First-principles data

With PBE0-D3(BJ)//ωB97X-D3(BJ), we obtain for the gas-phase dissociative ionization e⁻ + AlMe(PH3) → Al(PH3)⁺ + CH3 + 2 e⁻ (remark: not checked against measurements) a thermodynamic threshold energy at 0 K of 8.20 eV.
With B2GP-PLYP-D3(BJ)//ωB97X-D3(BJ), we obtain for the gas-phase dissociative ionization e⁻ + TaCl4(SMe) → TaCl4⁺ + SMe + 2 e⁻ (remark: not checked against measurements) a thermodynamic threshold energy at 0 K of 9.96 eV.
With B2GP-PLYP-D3(BJ)//ωB97X-D3(BJ), we obtain for the reaction TaF₂(OH)(g) + e⁻ → TaF₂⁺(g) + OH⁻(g) + e⁻ (remark: not checked against measurements) a thermodynamic threshold energy at 0 K of 11.93 eV.
Calculations on the gas-phase dissociative electron attachment e⁻ + HfI(NMe2)2 → Hf(NMe2)2⁻ + I with ωB97M-V//ωB97X-D3(BJ) (remark: not checked against measurements; includes a large, rough spin-orbit shift) yield a thermodynamic threshold energy at 0 K of 3.68 eV.
With B2GP-PLYP-D3(BJ)//ωB97X-D3(BJ), we obtain for the gas-phase ion-pair formation e⁻ + LaCl2(NMe2) → LaCl(NMe2)⁺ + Cl⁻ + e⁻ (remark: not checked against measurements) a thermodynamic threshold energy at 0 K of 7.00 eV.
Calculations on the gas-phase dissociative ionization e⁻ + SiF(NMe2) → SiF⁺ + NMe2 + 2 e⁻ with CCSD(T)//ωB97X-D3(BJ) (remark: not checked against measurements) yield a thermodynamic threshold energy at 0 K of 11.58 eV.
Calculations on the gas-phase dissociative electron attachment e⁻ + SeHMe → SeMe⁻ + H with r2SCAN-D4//ωB97X-D3(BJ) (remark: not checked against measurements) yield a thermodynamic threshold energy at 0 K of 1.46 eV.
Calculations on I⁻ formation from gas-phase TaI by electron attachment with loss of atomic Ta with PBE0-D3(BJ)//ωB97X-D3(BJ) (remark: not checked against measurements; includes a large, rough spin-orbit shift; a ground state's spin is unsure; an atom's spin-orbit lowering may be too small) yield a thermodynamic threshold energy at 0 K of -0.18 eV.
Calculations on the gas-phase ion-pair formation e⁻ + PtMe(cod) → Pt(cod)⁺ + CH3⁻ + e⁻ (cod: 1,5-cyclooctadiene) with B2GP-PLYP-D3(BJ)//ωB97X-D3(BJ) (remark: not checked against measurements) yield a thermodynamic threshold energy at 0 K of 8.69 eV.
Calculations on the gas-phase dissociative electron attachment e⁻ + SiF(OMe)2 → SiF(OMe) + OCH3⁻ with PBE0-D3(BJ)//ωB97X-D3(BJ) (remark: not checked against measurements) yield a thermodynamic threshold energy at 0 K of 1.39 eV.
With B2GP-PLYP-D3(BJ)//ωB97X-D3(BJ), we obtain for the gas-phase dissociative electron attachment e⁻ + B(OiPr)3 → B(OiPr)2 + OiPr⁻ (remark: not checked against measurements) a thermodynamic threshold energy at 0 K of 4.05 eV.
Calculations on the capture of a free electron by vapor-phase Te(NH₂)₂ with dissociation to Te(NH₂)⁻ + NH₂ with ωB97M-V//ωB97X-D3(BJ) (remark: not checked against measurements) yield a thermodynamic threshold energy at 0 K of 0.75 eV.